DFT results

formula  symmetry  system  theory  remark  result
tetragonal Hf2RhZr  No. 123  +1.6% uniaxial strain along [110]  PET-MAD-S 1.6 (machine-learned potential)  -  lowest optical phonon at the zone centre (negative if imaginary) 80.87 cm⁻¹
TiAl3-type Pd3Ta  -  +1.2% uniaxial strain along [100]  HSE  -  lowest optical phonon at the zone centre (negative if imaginary) 118.2 cm⁻¹
SrRhGa  P4/nmm  -0.75% biaxial strain in the (001) plane  MACE-MPA-0 (machine-learned potential)  -  lowest optical phonon at the zone centre (negative if imaginary) 84.70 cm⁻¹
tetragonal CGaNbSc2  No. 123  -  r²SCAN  -  lowest optical phonon at the zone centre (negative if imaginary) 112.4 cm⁻¹
cubic AlCdLaY  No. 216  on the lattice of MgLaYAl  GGA-PBEsol  -  lowest optical phonon at the zone centre (negative if imaginary) 99.60 cm⁻¹
tetragonal AlGaMg  No. 107  -  HSE  -  lowest optical phonon at the zone centre (negative if imaginary) 104.6 cm⁻¹
cubic AuMgTiZn  No. 216  -  PBEsol+SOC  -  lowest optical phonon at the zone centre (negative if imaginary) 103.0 cm⁻¹
Sn3O4  P21/c  +2% uniaxial strain along [001]  r2SCAN+rVV10  -  lowest optical phonon at the zone centre (negative if imaginary) 78.48 cm⁻¹
L12 FeNi3  -  +2.4% biaxial strain in the (001) plane  EAM (force field)  -  lowest optical phonon at the zone centre (negative if imaginary) 174.5 cm⁻¹
rhombohedral AsGa2In3N4  No. 160  -  r²SCAN  -  lowest optical phonon at the zone centre (negative if imaginary) 44.83 cm⁻¹
NbIrSn  F-43m  -  optB86b-vdW  -  lowest optical phonon at the zone centre (negative if imaginary) 187.4 cm⁻¹
cubic MoNbTaW  No. 216  -  PET-OMat-S (machine-learned potential)  -  lowest optical phonon at the zone centre (negative if imaginary) 164.2 cm⁻¹
trigonal S2SeTeZr2  No. 156  +1% biaxial strain in the (0001) plane  rVV10  -  lowest optical phonon at the zone centre (negative if imaginary) 25.99 cm⁻¹
monoclinic HfS3  No. 11  +1.8% shear strain between [100] and [010]  r2SCAN+D3(BJ)  -  lowest optical phonon at the zone centre (negative if imaginary) 73.00 cm⁻¹
rhombohedral Al4AsInSb4  No. 160  on the lattice of InGa4AsSb4  r²SCAN  -  lowest optical phonon at the zone centre (negative if imaginary) 32.17 cm⁻¹
monoclinic B4Nb3Ti  No. 8  -  PET-OMat-S (machine-learned potential)  -  lowest optical phonon at the zone centre (negative if imaginary) 213.7 cm⁻¹
Zn2HgAsI3  Pm  +0.8% biaxial strain in the (010) plane  r²SCAN  -  lowest optical phonon at the zone centre (negative if imaginary) 23.43 cm⁻¹
tetragonal Ge2Ti2VZr  No. 115  -1% biaxial strain in the (001) plane  HSEsol  -  lowest optical phonon at the zone centre (negative if imaginary) 119.7 cm⁻¹
VFe3  Pm-3m  -  WC  doubtful  lowest optical phonon at the zone centre (negative if imaginary) 219.8 cm⁻¹
tetragonal ClO4Sb2Sc  No. 123  -  PET-OMat-S+D3(BJ) (machine-learned potential)  -  lowest optical phonon at the zone centre (negative if imaginary) 72.03 cm⁻¹; mean lattice thermal conductivity at 300 K 4.805 W/(m K); lattice thermal conductivity across the c axis at 300 K 6.309 W/(m K); lattice thermal conductivity along the c axis at 300 K 1.796 W/(m K); mean lattice thermal conductivity at 300 K with a single isotope of each element 4.832 W/(m K)
tetragonal NiPt5Ti  No. 123  -  r²SCAN  doubtful  lowest optical phonon at the zone centre (negative if imaginary) -152.7 cm⁻¹
cubic Pd3V  No. 221  -  HSE  doubtful  lowest optical phonon at the zone centre (negative if imaginary) 122.9 cm⁻¹
tetragonal K2O4RbRe  No. 82  -  GGA-PBEsol  -  lowest optical phonon at the zone centre (negative if imaginary) 74.28 cm⁻¹; mean electronic relative permittivity 3.163; long-wavelength refractive index (mean over directions) 1.779; birefringence (extraordinary less ordinary index) -0.061
monoclinic AsCa2O7V  No. 8  -  r²SCAN  -  lowest optical phonon at the zone centre (negative if imaginary) 109.8 cm⁻¹; mean electronic relative permittivity 3.159; long-wavelength refractive index (mean over directions) 1.778